Relaxed structures from a DFT study of interstitial H near the interface of amorphous Al2O3 on amorphous Si3N4

They can include metastable forms and reference structures, such as a clean host or a free molecule. Learned potentials proposed many of the starting structures, and made any amorphous part.

A periodic cell (Al52HN72O78Si54, net moment 1 μB), relaxed in HSE06:
257
Lattice="11 0 0 0 11 0 0 0 22.616" pbc="T T T"
Si 0.878 6.194 0.14
Si 5.844 1.086 0.216
N 6.684 2.602 0.207
O 0.136 4.734 0.235
N 4.564 4.853 0.225
N 10.735 1.913 0.404
N 0.129 10.236 0.438
O 0.037 7.532 0.522
Si 10.137 8.883 0.707
N 2.284 3.212 0.772
Al 2.007 9.888 0.756
Al 8.729 2.377 0.922
Si 3.14 1.738 1.028
Si 5.723 3.836 0.978
O 8.556 0.562 1.111
Si 3.178 4.608 1.228
N 2.215 6.02 1.161
N 1.977 0.605 1.39
Si 3.323 7.298 1.388
N 6.869 9.129 1.386
Si 0.291 0.654 1.504
N 8.754 6.042 1.631
N 5.988 0.547 1.835
N 2.502 8.665 2.015
Si 7.46 10.698 1.993
H 4.841 2.427 2.288
N 9.484 8.989 2.251
N 6.417 4.631 2.35
N 4.688 6.974 2.397
Si 5.866 8.299 2.529
N 4.019 1.856 2.613
Si 8.128 4.74 2.618
Si 8.661 7.471 2.605
N 8.81 3.157 2.665
N 3.679 4.464 2.962
Si 4.83 0.273 3.12
N 10.922 0.3 3.136
Si 5.104 5.449 3.17
N 4.844 9.501 3.204
N 7.101 7.442 3.339
Si 3.188 9.216 3.473
Si 9.678 10.126 3.574
N 8.072 10.784 3.634
Si 3.301 2.986 3.781
N 2.914 10.93 3.881
Si 1.347 0.802 4.022
N 1.662 2.484 3.974
N 9.518 7.205 4.017
N 0.366 4.909 4.126
Si 8.837 3.115 4.418
N 8.425 4.973 4.425
N 5.598 0.728 4.557
Si 10.149 5.807 4.674
Si 7.233 6.409 4.709
N 5.687 5.634 4.796
Si 7.21 0.447 4.977
Si 0.679 3.554 4.988
N 2.727 8.779 5.118
N 10.023 9.501 5.147
N 7.662 2.204 5.286
N 4.002 2.805 5.364
N 10.207 2.794 5.493
N 1.18 0.2 5.639
Si 9.339 7.961 5.556
Si 2.739 10.474 5.598
Si 4.885 1.404 5.91
N 7.641 7.474 5.977
N 10.252 6.672 6.198
N 7.205 10.314 6.338
Si 10.875 10.41 6.336
Si 5.185 5.528 6.422
N 1.478 3.715 6.519
Si 2.932 7.819 6.487
N 3.811 0.287 6.622
Si 3.147 3.446 6.717
N 4.612 7.236 6.712
Si 7.172 2.913 6.809
N 9.744 0.505 7.032
N 3.772 4.958 7.06
Si 7.19 8.667 7.071
N 6.041 1.649 7.184
Si 10.022 2.169 7.168
N 1.831 6.725 7.24
N 6.27 4.386 7.261
Si 8.365 10.696 7.539
Si 0.149 6.499 7.57
N 0.445 9.422 7.608
N 8.779 9.003 7.672
N 8.611 2.879 7.823
N 3.179 8.985 7.822
N 3.486 2.524 8.133
Si 0.858 3.922 8.145
Si 3.521 0.831 8.226
Si 4.551 8.003 8.231
Si 2.922 5.838 8.254
N 0.239 2.376 8.476
N 10.677 5.071 8.475
N 6.179 8.427 8.543
Si 10.158 8.864 8.609
Si 1.817 9.65 8.624
N 2.036 0.32 8.813
Si 6.259 1.118 8.823
N 7.613 0.057 9.042
Si 6.028 4.07 9.034
N 10.666 7.367 8.963
N 2.135 4.593 9.074
N 4.766 0.482 9.373
N 3.814 6.89 9.382
Si 8.281 3.249 9.483
N 6.691 2.557 9.572
Si 3.252 3.428 9.599
N 7.496 4.816 9.582
Si 1.175 1.534 9.682
N 4.655 4.316 10
Si 10.574 6.039 9.953
N 9.916 9.801 9.96
Si 6.19 8.444 10.281
N 1.6 9.148 10.256
Si 8.382 10.332 10.426
N 2.326 2.449 10.63
Al 3.067 8.127 10.694
N 9.339 3.075 10.82
O 6.293 6.754 10.833
N 4.698 9.109 10.827
Si 7.661 5.747 10.9
O 9.206 6.2 10.917
Si 4.579 10.851 10.945
N 0.268 0.836 10.978
Al 4.566 5.815 11.038
Si 0.295 10.048 10.95
O 0.709 5.924 11.065
N 7.472 9.053 11.188
Si 9.834 1.603 11.566
N 8.651 0.431 11.667
O 3.25 0.116 11.917
O 3.43 6.91 11.937
N 5.675 0.435 12.123
Al 2.648 1.764 12.312
Al 9.224 4.004 12.426
O 7.665 4.985 12.434
O 10.975 9.575 12.415
O 4.962 5.186 12.795
Al 0.939 5.81 12.764
Al 7.354 0.321 12.891
Al 7.303 8.476 12.971
O 3.986 2.778 13.077
O 9.802 2.329 13.178
O 10.569 4.708 13.253
Al 5.341 1.764 13.43
O 1.992 4.459 13.35
Al 4.76 10.244 13.405
Al 4.303 7.261 13.463
O 6.164 7.253 13.462
O 1.425 1.72 13.709
O 1.13 7.201 13.707
Al 9.928 9.741 13.709
Al 6.494 5.505 13.812
O 8.873 8.285 13.801
O 7.075 1.792 13.916
Al 0.64 3.381 13.924
Al 3.686 4.417 13.94
O 3.933 8.867 13.899
O 6.619 9.861 13.893
O 8.738 10.925 14.252
O 4.474 0.596 14.48
Al 8.798 1.727 14.843
O 3.813 6.181 14.77
O 0.274 9.88 14.873
Al 0.875 8.214 15.01
Al 0.991 0.55 15.051
O 5.954 4.294 15.133
O 7.867 5.983 15.066
Al 8.813 7.436 15.401
O 8.747 3.438 15.489
Al 7.47 10.284 15.563
O 10.497 1.271 15.71
O 0.556 3.579 15.694
O 3.391 3.698 15.655
O 10.525 7.415 15.951
O 2.33 0.142 16.104
Al 4.252 0.281 16.201
Al 7.46 4.589 16.177
Al 3.093 6.781 16.226
O 2.192 8.3 16.181
O 8.102 8.789 16.328
O 8.157 0.888 16.428
O 6.026 10.715 16.437
Al 4.956 3.486 16.507
O 1.75 5.7 16.592
Al 10.065 3.59 16.655
Al 1.981 3.948 16.693
O 4.871 1.782 16.886
Al 0.165 6.312 17.18
Al 6.609 1.334 17.293
O 6.793 3.223 17.346
O 9.788 5.208 17.325
Al 2.329 9.73 17.259
Al 9.909 0.832 17.362
O 6.776 5.701 17.512
O 4.138 6.857 17.629
O 3.978 10.13 17.586
O 9.581 2.505 17.969
O 9.564 10.209 18.045
O 4.526 4.184 18.084
Al 5.841 7.001 18.186
Al 8.206 8.977 18.222
O 1.506 3.427 18.308
O 6.361 8.633 18.288
O 0.482 0.822 18.363
O 1.336 9.279 18.592
Al 5.414 10.119 18.628
O 6.697 0.408 18.838
Al 6.289 4.393 18.754
O 0.793 6.456 18.804
O 8.972 7.463 18.804
Al 3.669 6.229 19.273
Al 10.971 10.299 19.268
Al 1.472 1.93 19.422
Al 9.207 5.787 19.368
Al 9.171 3.173 19.53
O 7.922 4.508 19.542
Al 4.01 3.389 19.646
O 3.262 1.805 19.705
O 10.345 4.466 19.754
O 5.387 6.156 19.761
Al 1.092 4.821 19.92
Al 1.272 7.831 19.857
O 2.934 4.811 19.968
O 3.086 7.723 19.989
O 8.016 9.472 20.069
O 5.687 3.457 20.186
O 4.511 10.169 20.155
Al 7.887 0.327 20.299
O 9.781 0.29 20.44
O 8.076 2.129 20.388
O 10.871 8.812 20.403
Al 9.221 8.198 20.585
O 1.407 0.533 20.707
Al 3.32 0.342 20.944
O 1.04 3.146 20.914
O 9.168 6.476 21.066
O 1.136 6.326 21.152
Al 4.115 8.693 21.172
Al 7.184 3.532 21.272
O 5.924 8.094 21.435
Al 10.929 0.516 21.687
O 6.734 0.027 21.793
Al 5.413 6.295 21.839
O 2.885 9.769 21.895
O 6.904 5.318 21.99
Al 7.06 9.22 22.174
O 8.804 3.764 22.29
O 8.87 8.778 22.277
N 4.188 1.195 22.409
Al 8.632 5.522 22.474
O 3.958 7.456 22.494
Si 0.774 3.253 22.563

A periodic cell (Al52HN72O78Si54, charge -1), relaxed in HSE06:
257
Lattice="11 0 0 0 11 0 0 0 22.616" pbc="T T T"
Si 5.846 1.155 0.203
N 6.651 2.693 0.192
Si 0.738 3.443 0.266
N 4.527 4.84 0.298
Si 0.864 6.296 0.325
N 0.127 10.337 0.361
N 10.742 2.036 0.462
O 0.029 4.899 0.565
O 0.057 7.653 0.61
Si 6.022 4.208 0.743
Si 10.139 9.009 0.688
Al 1.987 9.936 0.754
N 2.286 3.277 0.942
Al 8.782 2.403 0.962
O 8.625 0.604 1.111
Si 3.184 1.775 1.087
N 1.971 0.659 1.325
N 2.231 6.082 1.279
Si 0.29 0.701 1.45
Si 3.186 4.664 1.353
N 6.915 9.149 1.385
Si 3.337 7.365 1.45
N 8.743 6.102 1.672
N 6.094 0.601 1.791
N 2.504 8.731 2.039
Si 7.527 10.724 1.975
N 9.488 9.08 2.246
N 6.441 4.677 2.341
N 4.719 7.036 2.429
Si 5.874 8.385 2.542
N 4.069 1.902 2.558
Si 8.652 7.564 2.603
N 8.837 3.215 2.689
Si 8.15 4.796 2.666
Si 4.931 0.437 3.038
N 3.715 4.525 3.029
N 10.937 0.367 3.113
N 4.851 9.629 3.141
Si 5.136 5.488 3.185
N 7.109 7.537 3.376
Si 3.206 9.34 3.468
Si 9.712 10.198 3.575
N 8.101 10.835 3.637
Si 3.394 2.964 3.727
N 2.856 10.994 3.897
Si 1.34 0.877 4.024
N 1.706 2.546 3.982
N 9.525 7.27 4.012
N 0.376 4.961 4.119
Si 8.871 3.161 4.438
N 8.447 5.031 4.449
N 5.631 0.762 4.552
Si 10.171 5.872 4.665
Si 7.26 6.479 4.721
N 5.731 5.679 4.806
Si 7.235 0.484 4.974
Si 0.726 3.608 4.974
N 2.772 8.85 5.129
N 10.05 9.562 5.154
N 7.696 2.244 5.297
N 4.043 2.825 5.359
N 10.245 2.848 5.5
Si 9.368 8.022 5.554
Si 2.723 10.55 5.587
N 1.169 0.293 5.667
Si 4.907 1.424 5.901
N 7.679 7.515 6.003
N 10.293 6.738 6.187
N 7.229 10.35 6.344
Si 5.217 5.566 6.425
Si 10.892 10.467 6.352
N 1.514 3.773 6.511
Si 2.975 7.883 6.49
N 3.823 0.32 6.622
Si 3.182 3.478 6.695
N 4.647 7.276 6.727
Si 7.191 2.943 6.813
N 9.757 0.553 7.054
N 3.802 4.992 7.055
Si 7.218 8.708 7.087
N 6.063 1.675 7.187
Si 10.048 2.216 7.167
N 1.868 6.777 7.237
N 6.292 4.416 7.269
Si 8.382 10.739 7.548
Si 0.186 6.548 7.56
N 0.469 9.473 7.623
N 8.806 9.051 7.687
N 8.632 2.919 7.825
N 3.215 9.018 7.855
N 3.505 2.562 8.129
Si 0.892 3.967 8.13
Si 3.543 0.869 8.221
Si 2.952 5.875 8.244
Si 4.581 8.033 8.252
N 0.269 2.424 8.467
N 10.706 5.114 8.457
N 6.212 8.455 8.563
Si 10.185 8.903 8.619
Si 1.846 9.687 8.637
N 2.062 0.356 8.821
Si 6.277 1.147 8.825
Si 6.043 4.097 9.037
N 10.696 7.405 8.959
N 7.626 0.08 9.053
N 2.16 4.637 9.072
N 4.784 0.514 9.375
N 3.842 6.911 9.394
Si 8.296 3.281 9.48
N 6.709 2.585 9.573
Si 3.268 3.464 9.595
N 7.507 4.846 9.589
Si 1.196 1.574 9.671
Si 10.595 6.073 9.943
N 4.675 4.338 10.011
N 9.932 9.809 9.991
Si 6.215 8.47 10.299
N 1.622 9.182 10.271
Si 8.399 10.358 10.437
N 2.341 2.485 10.628
Al 3.086 8.148 10.703
N 9.357 3.105 10.811
N 4.718 9.13 10.83
Si 7.678 5.774 10.907
O 9.222 6.232 10.907
O 6.312 6.782 10.856
Si 4.6 10.872 10.942
N 0.28 0.871 10.955
Al 4.582 5.839 11.043
Si 0.318 10.086 10.963
O 0.725 5.96 11.061
N 7.494 9.076 11.216
Si 9.851 1.63 11.553
N 8.656 0.477 11.656
O 3.269 0.138 11.905
O 3.45 6.927 11.949
N 5.7 0.434 12.125
Al 2.666 1.78 12.301
Al 9.228 4.021 12.415
O 7.679 5.007 12.44
O 0.014 9.667 12.449
O 4.975 5.201 12.817
Al 0.941 5.819 12.762
Al 7.38 0.306 12.892
Al 7.327 8.462 12.994
O 4.014 2.778 13.06
O 9.841 2.353 13.165
O 10.567 4.732 13.225
O 1.99 4.451 13.326
Al 5.367 1.762 13.43
Al 4.782 10.243 13.4
O 6.19 7.242 13.504
Al 4.321 7.252 13.489
O 1.435 1.705 13.683
O 1.094 7.206 13.719
Al 9.954 9.701 13.742
Al 6.515 5.493 13.849
O 8.903 8.243 13.819
O 7.105 1.784 13.913
Al 0.606 3.36 13.867
Al 3.686 4.413 13.921
O 3.954 8.868 13.888
O 6.628 9.846 13.901
O 8.746 10.888 14.231
O 4.521 0.592 14.482
O 3.805 6.179 14.791
Al 8.804 1.694 14.852
O 0.265 9.828 14.935
Al 0.995 0.523 15.026
O 7.892 5.942 15.108
Al 0.874 8.161 15.075
O 5.99 4.276 15.163
Al 8.839 7.392 15.43
O 8.767 3.384 15.529
O 0.533 3.572 15.617
O 3.435 3.679 15.609
Al 7.456 10.23 15.576
O 10.485 1.232 15.671
O 2.365 0.101 16.021
O 10.538 7.344 16.024
Al 4.246 0.244 16.197
Al 7.499 4.537 16.215
O 2.216 8.277 16.201
Al 3.091 6.746 16.272
O 8.082 8.727 16.33
O 8.149 0.814 16.413
Al 4.968 3.45 16.51
O 6.006 10.636 16.468
Al 1.986 3.87 16.592
O 1.757 5.639 16.618
Al 10.111 3.484 16.69
O 4.891 1.742 16.879
Al 9.917 0.69 17.324
Al 6.62 1.272 17.309
Al 0.182 6.228 17.264
Al 2.256 9.759 17.274
O 6.823 3.148 17.351
O 9.824 5.103 17.389
O 6.794 5.622 17.598
O 3.92 10.151 17.62
O 4.13 6.769 17.686
O 9.671 2.37 17.987
O 0.569 0.478 18.107
O 1.593 3.104 18.065
O 4.555 4.125 18.111
O 9.505 10.105 18.071
Al 8.167 8.879 18.243
Al 5.823 6.902 18.278
O 6.318 8.549 18.291
O 1.324 9.105 18.574
Al 5.399 10.069 18.616
O 6.709 0.345 18.845
Al 6.34 4.239 18.768
O 8.938 7.356 18.827
O 0.905 6.396 18.873
Al 1.433 1.675 19.16
Al 3.616 6.156 19.313
Al 10.995 10.162 19.313
Al 9.118 5.67 19.423
Al 3.981 3.303 19.633
O 3.18 1.761 19.75
Al 9.659 2.875 19.707
O 7.891 4.413 19.672
O 10.406 4.508 19.837
O 5.316 6.111 19.885
Al 1.308 7.825 19.878
O 2.837 4.706 19.954
Al 1.055 5.02 20.134
O 3.095 7.663 20.059
O 7.932 9.358 20.1
O 5.685 3.329 20.185
O 4.522 10.125 20.158
Al 7.942 0.23 20.293
O 0.145 2.177 20.305
O 8.236 2.017 20.394
O 10.854 8.662 20.406
O 9.776 0.031 20.47
O 1.464 0.182 20.508
Al 9.195 8.141 20.61
Al 3.315 0.294 20.951
Al 7.304 3.353 21.148
O 9.076 6.431 21.111
Al 4.13 8.683 21.203
O 1.134 6.364 21.324
H 1.112 3.703 21.449
Al 0.013 0.768 21.467
O 5.915 8.078 21.484
O 6.751 0.058 21.791
Al 5.327 6.333 21.869
O 2.973 9.761 21.977
Al 7.066 9.238 22.162
O 8.813 3.771 22.294
O 6.831 5.309 22.256
O 8.872 8.778 22.286
N 4.187 1.245 22.398
O 3.939 7.439 22.529
Al 8.683 5.513 22.55

A periodic cell (Al52N72O78Si54), relaxed in r2SCAN:
256
Lattice="11 0 0 0 11 0 0 0 22.616" pbc="T T T"
Si 0.905 6.266 0.126
Si 5.848 1.137 0.197
N 6.668 2.672 0.204
N 4.527 4.801 0.24
O 0.08 4.817 0.303
N 0.121 10.299 0.363
O 0.059 7.589 0.487
N 10.664 1.983 0.599
Si 0.633 3.342 0.563
Si 6.015 4.19 0.734
Si 10.146 8.951 0.67
Al 1.99 9.909 0.723
N 2.267 3.257 0.808
Al 8.677 2.361 0.975
O 8.585 0.554 1.102
Si 3.183 1.734 1.057
N 2.213 6.055 1.17
N 1.95 0.643 1.287
Si 3.183 4.654 1.277
Si 3.32 7.345 1.412
N 6.891 9.124 1.366
Si 0.274 0.613 1.502
N 8.778 6.047 1.665
N 6.061 0.576 1.789
N 2.484 8.703 2.015
Si 7.488 10.687 1.975
N 9.514 9.011 2.234
N 6.422 4.657 2.33
N 4.694 6.998 2.399
N 4.039 1.889 2.533
Si 5.863 8.345 2.524
Si 8.669 7.508 2.604
N 8.811 3.173 2.685
Si 8.136 4.758 2.663
Si 4.891 0.405 3.04
N 3.671 4.498 2.97
N 10.935 0.295 3.146
N 4.836 9.585 3.136
Si 5.102 5.458 3.172
N 7.105 7.486 3.346
Si 3.187 9.3 3.46
Si 9.698 10.127 3.583
N 8.085 10.775 3.629
Si 3.37 2.945 3.712
N 2.854 10.967 3.89
N 1.677 2.516 3.95
N 9.527 7.235 4.018
Si 1.33 0.842 4.052
N 0.361 4.921 4.08
Si 8.849 3.122 4.44
N 8.425 4.997 4.443
N 5.613 0.739 4.54
Si 10.166 5.835 4.665
Si 7.228 6.445 4.714
N 5.695 5.646 4.791
Si 7.217 0.442 4.967
Si 0.706 3.579 4.968
N 2.743 8.812 5.115
N 10.043 9.515 5.164
N 7.676 2.207 5.292
N 4.02 2.805 5.341
N 10.231 2.813 5.491
Si 9.354 7.976 5.566
Si 2.727 10.512 5.593
N 1.171 0.262 5.685
Si 4.9 1.408 5.898
N 7.654 7.482 5.993
N 10.275 6.683 6.196
N 7.206 10.321 6.341
Si 5.198 5.545 6.423
Si 10.883 10.434 6.359
N 1.493 3.745 6.504
Si 2.95 7.848 6.482
N 3.823 0.297 6.619
Si 3.165 3.459 6.69
N 4.636 7.26 6.71
Si 7.182 2.925 6.81
N 9.737 0.522 7.043
N 3.782 4.973 7.051
Si 7.195 8.675 7.085
N 6.05 1.665 7.189
Si 10.037 2.183 7.172
N 1.845 6.747 7.24
N 6.284 4.404 7.264
Si 8.362 10.709 7.547
Si 0.165 6.513 7.575
N 0.45 9.444 7.63
N 8.784 9.017 7.69
N 8.627 2.904 7.823
N 3.192 8.996 7.838
N 3.49 2.541 8.122
Si 0.875 3.935 8.137
Si 3.532 0.848 8.221
Si 4.562 8.012 8.239
Si 2.933 5.851 8.253
N 0.259 2.388 8.47
N 10.689 5.08 8.474
N 6.19 8.436 8.561
Si 10.163 8.875 8.629
Si 1.832 9.662 8.639
N 2.054 0.332 8.824
Si 6.269 1.139 8.833
Si 6.045 4.091 9.044
N 10.676 7.377 8.971
N 7.618 0.07 9.054
N 2.147 4.607 9.072
N 4.773 0.505 9.381
N 3.825 6.896 9.392
Si 8.302 3.273 9.486
N 6.711 2.577 9.582
Si 3.265 3.441 9.598
N 7.513 4.844 9.588
Si 1.189 1.546 9.684
N 4.669 4.322 10.01
Si 10.59 6.045 9.959
N 9.923 9.802 9.989
Si 6.2 8.461 10.3
N 1.613 9.158 10.275
Si 8.392 10.354 10.443
N 2.341 2.462 10.635
Al 3.079 8.133 10.71
N 9.364 3.103 10.825
N 4.708 9.126 10.849
Si 7.673 5.77 10.914
O 9.226 6.21 10.939
O 6.299 6.77 10.859
N 0.279 0.851 10.978
Si 0.309 10.06 10.968
Si 4.594 10.872 10.954
Al 4.58 5.815 11.061
O 0.73 5.926 11.071
N 7.483 9.07 11.208
Si 9.852 1.626 11.57
N 8.657 0.468 11.672
O 3.265 0.125 11.944
O 3.452 6.919 11.96
N 5.692 0.461 12.13
Al 2.653 1.778 12.32
Al 9.235 4.036 12.43
O 0 9.617 12.447
O 7.671 5.002 12.451
O 4.979 5.171 12.812
Al 0.948 5.817 12.776
Al 7.37 0.333 12.903
Al 7.305 8.483 12.988
O 3.992 2.786 13.085
O 9.837 2.359 13.193
O 10.562 4.747 13.28
Al 5.368 1.794 13.436
O 1.986 4.457 13.374
Al 4.749 10.275 13.408
Al 4.305 7.289 13.495
O 6.168 7.258 13.496
O 1.432 1.72 13.713
O 1.159 7.225 13.693
Al 9.943 9.732 13.739
Al 6.497 5.503 13.838
O 8.884 8.276 13.805
O 7.105 1.814 13.929
Al 0.609 3.374 13.927
Al 3.687 4.417 13.947
O 3.932 8.897 13.929
O 6.62 9.871 13.907
O 8.745 10.921 14.257
O 4.521 0.625 14.502
O 3.834 6.183 14.789
Al 8.82 1.725 14.866
O 0.281 9.867 14.914
Al 0.905 8.208 15.021
Al 1.001 0.547 15.052
O 7.878 5.968 15.096
O 5.972 4.288 15.175
Al 8.825 7.425 15.401
O 8.775 3.417 15.556
Al 7.473 10.269 15.578
O 10.495 1.251 15.707
O 0.543 3.547 15.705
O 3.412 3.684 15.671
O 10.538 7.399 15.947
O 2.365 0.14 16.075
Al 4.265 0.276 16.214
Al 7.49 4.568 16.206
O 2.221 8.293 16.191
Al 3.112 6.771 16.254
O 8.108 8.767 16.332
O 8.174 0.868 16.449
Al 4.967 3.47 16.537
O 1.748 5.682 16.526
O 6.036 10.687 16.483
Al 10.086 3.541 16.744
Al 1.976 3.936 16.662
O 4.886 1.767 16.934
Al 0.178 6.298 17.166
Al 6.639 1.317 17.329
Al 2.32 9.745 17.258
Al 9.925 0.768 17.365
O 6.827 3.187 17.367
O 9.822 5.18 17.388
O 6.832 5.657 17.596
O 3.972 10.13 17.604
O 4.16 6.792 17.668
O 9.694 2.445 18.076
O 4.563 4.166 18.138
O 9.569 10.153 18.074
O 0.561 0.664 18.214
Al 5.861 6.947 18.25
Al 8.221 8.925 18.229
O 1.492 3.446 18.302
O 6.366 8.586 18.297
O 1.363 9.202 18.583
Al 5.444 10.101 18.607
O 0.971 6.466 18.734
Al 6.368 4.29 18.782
O 8.985 7.401 18.814
O 6.738 0.39 18.865
Al 1.434 1.796 19.289
Al 3.677 6.176 19.308
Al 0.034 10.235 19.321
Al 9.132 5.705 19.392
O 3.2 1.815 19.721
Al 4.038 3.341 19.678
O 7.917 4.44 19.686
Al 9.701 2.935 19.817
O 10.429 4.572 19.83
Al 1.131 4.957 19.764
Al 1.331 7.84 19.839
O 5.377 6.119 19.862
O 2.918 4.744 20.029
O 3.133 7.693 20.019
O 7.995 9.411 20.084
O 4.545 10.158 20.143
O 5.728 3.343 20.201
Al 7.969 0.266 20.3
O 8.267 2.043 20.434
O 10.888 8.704 20.394
O 9.837 0.144 20.467
O 1.484 0.271 20.555
O 0.267 2.396 20.58
Al 9.227 8.158 20.593
Al 3.335 0.308 20.927
O 1.153 6.314 21.139
O 9.071 6.451 21.099
Al 7.318 3.371 21.157
Al 4.154 8.698 21.174
O 5.936 8.086 21.442
Al 0.052 0.787 21.544
O 6.753 0.059 21.78
Al 5.351 6.337 21.836
O 2.976 9.76 21.945
Al 7.078 9.238 22.148
O 6.836 5.298 22.247
O 8.819 3.761 22.301
O 8.873 8.775 22.27
N 4.192 1.249 22.371
Al 8.678 5.514 22.526
O 3.959 7.438 22.501
